First-principles data

crystal  symmetry  case  functional  valence band maximum below the vacuum level [eV]
PtNiS2(112) surface  I4122, #98  treated as non-magnetic  r²SCAN  5.43